Calculated properties

formula, symmetry, system, theory, formation energy per atom [eV atom⁻¹]
Ir5Ni2Pt3, Cm, "Cm site ordering, fraction of unlike pairs = 52%", PET-OMat-S (machine-learned potential), 0.05
BC3Nb3, Imm2, -, PET-OMat-S (machine-learned potential), -0.13